Computed values

Cu7Pt5 in Cm, No. 8, -1.5% biaxial strain in the (001) plane by CHGNet 0.3.0 (machine-learned potential) -> mean atomic volume 13.5 Å^3/atom
CoFe6Mn2Ni3 in P4mm, No. 99 by GGA-PBEsol (remark: doubtful) -> mean atomic volume 10.6 Å^3/atom
Ta2Zr2S6TeSe in Cm by r²SCAN -> mean atomic volume 23.8 Å^3/atom
OSc3 in P6_3/mcm, No. 193 by SevenNet-0 (machine-learned potential) -> mean atomic volume 17.7 Å^3/atom
NiY2Zn in P2_1/m, No. 11 by r²SCAN -> mean atomic volume 21.6 Å^3/atom
CaI6Sr2 in C2/m, No. 12 by rev-vdW-DF2 -> mean atomic volume 43.6 Å^3/atom
C10H7F2NO3S in P-1 by r2SCAN+D3(BJ) -> mean atomic volume 10.9 Å^3/atom
Fe7Nb6 in R-3m, No. 166, at 2 GPa by GGA-PBEsol -> mean atomic volume 13.4 Å^3/atom